With r²SCAN+rVV10, we obtain for a vacuum-separated ZrO₂ (211) slab containing 5 cation planes and constructed from the antipolar orthorhombic structure (space group Pbca) (indexed on a 10.1 × 5.3 × 5.1 Å cell, at -3% biaxial strain, bare) (remark: not checked against measurements; the k-mesh can miss a band edge) an electron affinity (EA) based on the bulk conduction band edge, averaged over the top and bottom surfaces of 2.65 eV.

With r²SCAN+rVV10, we obtain for a freestanding Hf₀.₅Zr₀.₅O₂ membrane with (011) faces and 8 cation layers, derived from the polar oIII polymorph (Pca2_1) (polar axis c, Hf and Zr in alternate planes, with 2 × (F⁻ added on the positive face and O replaced by F on the negative face) per 37 Å² cell) (remark: not checked against measurements; it may have no barrier to the lower form; only metastable; the k-mesh can miss a band edge) an E_vac − E_CBM(bulk) at the positive polar face of 1.62 eV and an Eea relative to the bulk conduction-band edge (negatively polarised face) of 1.39 eV.